Calculated properties

compound; system; functional; remark; result
low-cristobalite SiO2(101) carrying 2.4 TMS-capped sites (OSiMe3) and 2.4 OH per nm²; reaction O-H* + AlMe3 → O-AlMe2* + CH4 (first ligand exchange), A_cell = 1.63 nm²; transition-state theory on HSE06-D3(BJ)//r2SCAN+rVV10 with a CCSD(T) cluster correction; r2SCAN+rVV10 missed its lab check on barriers; "log10 of the rate of crossing the barrier in s⁻¹ (from the gas at 1 Torr, per free site, 100 °C) 2.9; log10 of the rate of crossing the barrier in s⁻¹ (from the gas at 1 Torr, per free site, 200 °C) 2.0; log10 of the rate of crossing the barrier in s⁻¹ (from the gas at 1 Torr, per free site, 300 °C) 1.4; log10 of the rate of crossing the barrier in s⁻¹ (from the gas at 1 Torr, per free site, 400 °C) 1.0; log10 of the rate constant of crossing the barrier in s⁻¹ (from the adsorbed state, 100 °C) 3.7; log10 of the rate constant of crossing the barrier in s⁻¹ (from the adsorbed state, 200 °C) 5.3"
4H-SiC(000-1) slab whose top-layer C atoms are each capped with a single H; "etch step (*Si)CH3 + H(g) → *Si• + CH4(g) (H• breaking the last C-Si back bond, from the C side; once the site has reacted with 2 H2), A_cell = 0.98 nm²"; transition-state theory on RPBE//r2SCAN+rVV10; "r2SCAN+rVV10 missed its lab check on barriers; a lower path may exist; on the hexagonally stacked one of this polytype's two terraces; semilocal DFT tends to lower or remove radicals' barriers"; "log10 of the rate of crossing the barrier in s⁻¹ (from the gas at 1 Torr, per free site, 25 °C) 1.0; log10 of the rate of crossing the barrier in s⁻¹ (from the gas at 1 Torr, per free site, 250 °C) 2.9; log10 of the rate of crossing the barrier in s⁻¹ (from the gas at 1 Torr, per free site, 600 °C) 3.9"
bare silicon (111) surface, 2×2 adatom–rest-atom reconstruction; etch step SF4(g) → F (on 1 Si) + SF3 (on 1 Si) (SF4 breaking its S-F bond), 1.54 nm² slab cell; transition-state theory on r2SCAN+rVV10; not checked against measurements; "log10 of the rate of crossing the barrier in s⁻¹ (from the gas at 1 Torr, per free site, 600 °C) 3.6; log10 of the rate constant of crossing the barrier in s⁻¹ (from the adsorbed state, 25 °C) 9.3; log10 of the rate constant of crossing the barrier in s⁻¹ (from the adsorbed state, 250 °C) 10.5; log10 of the rate constant of crossing the barrier in s⁻¹ (from the adsorbed state, 600 °C) 11.2"
clean (10-10) facet of GaN; etch step CCl4(g) → CCl3 (on 2 Ga) + Cl (on 1 Ga), where the CCl3 is held only through its Cl, with no bond from its C to the surface (CCl4 breaking its C-Cl bond), A_cell = 0.99 nm²; transition-state theory on rev-vdW-DF2//r2SCAN+rVV10; "not checked against measurements; a structure isn't fully relaxed; the path was followed in a higher electronic state"; "log10 of the rate of crossing the barrier in s⁻¹ (from the gas at 1 Torr, per free site, 250 °C) 4.4; log10 of the rate of crossing the barrier in s⁻¹ (from the gas at 1 Torr, per free site, 600 °C) 3.5; log10 of the rate constant of crossing the barrier in s⁻¹ (from the adsorbed state, 25 °C) 6.2; log10 of the rate constant of crossing the barrier in s⁻¹ (from the adsorbed state, 250 °C) 9.0; log10 of the rate constant of crossing the barrier in s⁻¹ (from the adsorbed state, 600 °C) 10.5"
clean Ge(111)-2×2 with adatoms; "reaction SnH4(g) → SnH3* + H* (dissociative adsorption; SnH3 goes to the Ge rest atom and H to the Ge adatom) at an adatom and the nearest rest atom (bare Ge and bare Ge), 1.66 nm² cell"; transition-state theory on HSE06-D3(BJ)//r2SCAN+rVV10; "r2SCAN+rVV10 missed its lab check on barriers; a barrierless path may exist; a lower path may exist"; "log10 of the rate of crossing the barrier in s⁻¹ (from the gas at 1 Torr, per free site, 300 °C) 1.5; log10 of the rate of crossing the barrier in s⁻¹ (from the gas at 1 Torr, per free site, 400 °C) 1.6; log10 of the rate of crossing the barrier in s⁻¹ (from the gas at 1 Torr, per free site, 500 °C) 1.7; log10 of the rate constant of crossing the barrier in s⁻¹ (from the adsorbed state, 300 °C) 7.0; log10 of the rate constant of crossing the barrier in s⁻¹ (from the adsorbed state, 400 °C) 7.6; log10 of the rate constant of crossing the barrier in s⁻¹ (from the adsorbed state, 500 °C) 8.0"
clean (111) surface of Al; reaction SiCl4 → SiCl3* + Cl* (dissociative adsorption), in-plane supercell area 1.10 nm²; transition-state theory on rev-vdW-DF2//r2SCAN+rVV10; r2SCAN+rVV10 missed its lab check on barriers; "log10 of the rate of crossing the barrier in s⁻¹ (from the gas at 1 Torr, per free site, 100 °C) -3.0; log10 of the rate of crossing the barrier in s⁻¹ (from the gas at 1 Torr, per free site, 200 °C) -1.9; log10 of the rate of crossing the barrier in s⁻¹ (from the gas at 1 Torr, per free site, 300 °C) -1.1; log10 of the rate of crossing the barrier in s⁻¹ (from the gas at 1 Torr, per free site, 400 °C) -0.6; log10 of the rate constant of crossing the barrier in s⁻¹ (from the adsorbed state, 100 °C) 3.6; log10 of the rate constant of crossing the barrier in s⁻¹ (from the adsorbed state, 200 °C) 5.6"
clean NiO(100) slab; etch step CF3I(g) → CF3 (near the surface, with no covalent bond to it) + I (on 2 Ni) (CF3I breaking its C-I bond), 1.38 nm² slab cell; transition-state theory on r2SCAN+rVV10; "not checked against measurements; a structure isn't fully relaxed; no Hubbard U"; "log10 of the rate of crossing the barrier in s⁻¹ (from the gas at 1 Torr, per free site, 25 °C) -5.5; log10 of the rate of crossing the barrier in s⁻¹ (from the gas at 1 Torr, per free site, 250 °C) -2.3; log10 of the rate of crossing the barrier in s⁻¹ (from the gas at 1 Torr, per free site, 600 °C) -0.4; log10 of the rate constant of crossing the barrier in s⁻¹ (from the adsorbed state, 25 °C) -4.5; log10 of the rate constant of crossing the barrier in s⁻¹ (from the adsorbed state, 250 °C) 3.2; log10 of the rate constant of crossing the barrier in s⁻¹ (from the adsorbed state, 600 °C) 7.2"
ScF3(100) at its fivefold site; ligand transfer F* + SiBr4 → Br* + SiFBr3, which hands Br to a top Sc atom (originally bonded to 5 F), 1.62 nm² cell; transition-state theory on rev-vdW-DF2//r2SCAN+rVV10; r2SCAN+rVV10 missed its lab check on barriers; "log10 of the rate of crossing the barrier in s⁻¹ (from the gas at 1 Torr, per free site, 150 °C) 2.5; log10 of the rate of crossing the barrier in s⁻¹ (from the gas at 1 Torr, per free site, 250 °C) 2.0; log10 of the rate of crossing the barrier in s⁻¹ (from the gas at 1 Torr, per free site, 350 °C) 1.7; log10 of the rate constant of crossing the barrier in s⁻¹ (from the adsorbed state, 150 °C) 8.9; log10 of the rate constant of crossing the barrier in s⁻¹ (from the adsorbed state, 250 °C) 9.5; log10 of the rate constant of crossing the barrier in s⁻¹ (from the adsorbed state, 350 °C) 9.9"
clean (110) facet of GaAs; "etch step *Ga + *AsH2 + HCl(g) → *Ga-Cl + AsH3(g) (HCl turning AsH2 into AsH3; once the site has reacted with 2 HCl), A_cell = 1.35 nm²"; transition-state theory on rev-vdW-DF2//r2SCAN+rVV10; "not checked against measurements; a lower path may exist; the products lie above the transition state"; "log10 of the rate of crossing the barrier in s⁻¹ (from the gas at 1 Torr, per free site, 25 °C) 0.7; log10 of the rate of crossing the barrier in s⁻¹ (from the gas at 1 Torr, per free site, 250 °C) 1.7; log10 of the rate of crossing the barrier in s⁻¹ (from the gas at 1 Torr, per free site, 600 °C) 2.4; log10 of the rate constant of crossing the barrier in s⁻¹ (from the adsorbed state, 25 °C) 2.8; log10 of the rate constant of crossing the barrier in s⁻¹ (from the adsorbed state, 250 °C) 7.1; log10 of the rate constant of crossing the barrier in s⁻¹ (from the adsorbed state, 600 °C) 9.5"
TiN(111), with a full layer of O in the places of the next N, and H on one O in three; reaction O-H* + TiCl4 → O-TiCl3* + HCl (first ligand exchange), 0.93 nm² cell; transition-state theory on rev-vdW-DF2//r2SCAN+rVV10; "r2SCAN+rVV10 missed its lab check on barriers; a structure isn't fully relaxed"; "log10 of the rate of crossing the barrier in s⁻¹ (from the gas at 1 Torr, per free site, 200 °C) 4.0; log10 of the rate of crossing the barrier in s⁻¹ (from the gas at 1 Torr, per free site, 300 °C) 3.6; log10 of the rate of crossing the barrier in s⁻¹ (from the gas at 1 Torr, per free site, 400 °C) 3.3; log10 of the rate constant of crossing the barrier in s⁻¹ (from the adsorbed state, 100 °C) 8.1; log10 of the rate constant of crossing the barrier in s⁻¹ (from the adsorbed state, 200 °C) 9.3; log10 of the rate constant of crossing the barrier in s⁻¹ (from the adsorbed state, 300 °C) 10.1"
unpassivated surface of amorphous Al2O3; etch step CH3Cl(g) → CH3 (on 1 O) + Cl (on 1 Al), with the surface's O-Al and O-Al formed, and O-Al parted (CH3Cl breaking its C-Cl bond), A_cell = 1.11 nm²; transition-state theory on rev-vdW-DF2//r2SCAN+rVV10; "not checked against measurements; one patch of a glass that a learned potential made"; "log10 of the rate of crossing the barrier in s⁻¹ (from the gas at 1 Torr, per free site, 250 °C) 1.6; log10 of the rate of crossing the barrier in s⁻¹ (from the gas at 1 Torr, per free site, 600 °C) 1.9; log10 of the rate constant of crossing the barrier in s⁻¹ (from the adsorbed state, 25 °C) 0.0; log10 of the rate constant of crossing the barrier in s⁻¹ (from the adsorbed state, 250 °C) 5.3; log10 of the rate constant of crossing the barrier in s⁻¹ (from the adsorbed state, 600 °C) 8.3"
bare InP(111)A-(2×2); "reaction H2S(g) → SH* + H* (dissociative adsorption; SH goes to the In atom and H to the P atom) at two bonded surface atoms (bare In and bare P), in-plane supercell area 1.80 nm²"; transition-state theory on HSE06-D3(BJ)//r2SCAN+rVV10; r2SCAN+rVV10 missed its lab check on barriers; "log10 of the rate of crossing the barrier in s⁻¹ (from the gas at 1 Torr, per free site, 400 °C) 2.6; log10 of the rate of crossing the barrier in s⁻¹ (from the gas at 1 Torr, per free site, 550 °C) 2.6; log10 of the rate of crossing the barrier in s⁻¹ (from the gas at 1 Torr, per free site, 700 °C) 2.7; log10 of the rate constant of crossing the barrier in s⁻¹ (from the adsorbed state, 400 °C) 8.8; log10 of the rate constant of crossing the barrier in s⁻¹ (from the adsorbed state, 550 °C) 9.4; log10 of the rate constant of crossing the barrier in s⁻¹ (from the adsorbed state, 700 °C) 9.8"